DFT results

crystal  system  functional  remark  classical turning point at 1000 eV [angstrom]  classical turning point at 3000 eV [angstrom]
He–Cd pair (neutral atoms, isolated)  lowest state identified, atoms colliding head-on, vs. initial relative kinetic energy  scalar-relativistic Hartree-Fock  not checked against measurements  0.2786  0.157
Se–Cs pair (neutral atoms, isolated)  lowest state identified, atoms colliding head-on, vs. initial relative kinetic energy  scalar-relativistic PBE0  not checked against measurements  0.683  0.4793